Calculated properties

PET-OMat-S (machine-learned potential) run on LuCu2GaS4 (I-4) finished: lowest q = 0 optical phonon frequency ν_opt (minus sign if imaginary) = 55.05 cm⁻¹